compound  space group  case  theory  strong-absorption onset (α = 10 μm⁻¹) [eV]  optical reflectivity at a wavelength of 589 nm [%]  refractive index at a wavelength of 589 nm  589 nm extinction coefficient  refractive index at a wavelength of 193 nm  193 nm extinction coefficient  expt.
MgZn5Se6  R32, #155  -  DFT (r2SCAN)  2.922  22.66  2.813  0.095  1.882  1.825  -
As4GeS8  F-43m  at 3 GPa  DFT (r2SCAN)  1.871  39.34  4.193  0.824  1.679  2.203  -
skippenite (Bi2Se2Te)  R-3m  +2.4% uniaxial strain along [0001]  rev-vdW-DF2  1.173  65.72  5.410  4.695  1.104  1.117  -
Pb3MgS4  Cmmm, #65  -  mBJ  2.428  31.97  3.592  0.181  0.992  1.783  -
Rb2Na2Au2SbP  Pm, #6  -  MVS  1.723  27.48  3.050  0.647  1.093  1.393  -
ZnO  P3m1  +1.2% biaxial strain in the (0001) plane  M08-HX  5.973  6.949  1.716  0.000  1.941  0.317  unstrained ZnO (zincite, P63mc): refractive index 2.013 (at 589 nm)
In2Al6Sb5As3  P3m1  -1% biaxial strain in the (0001) plane  hybrid DFT (HSE06)  2.747  31.89  3.587  0.164  1.137  2.509  -
SrCuSeF  P4/nmm, #129  +1.5% biaxial strain in the (001) plane, other dimensions held  DFT (r2SCAN)  2.898  20.40  2.641  0.120  2.746  1.711  -
Pb3O4  Pbam, #55  -  DFT (r2SCAN)  2.728  22.98  2.835  0.122  2.028  1.694  Pb3O4 (P42/mbc): refractive index 2.4 (pigment, visible light)
Bi2Ge2Se7  C2/m, #12  -  LAK  1.025  37.17  3.458  1.463  1.472  1.604  -
Ca5B3O9F  Cm, #8  +4.5% shear strain between [100] and [010]  hybrid DFT (HSE06)  7.878  5.902  1.642  0.000  1.854  0.001  -
TiO2  Ama2  on the lattice of GeO2  DFT (PBEsol)  4.172  13.13  2.136  0.000  2.067  1.138  unstrained TiO2 (anatase, I41/amd): refractive index 2.534 (single crystal, at 589 nm, mean of principal indices)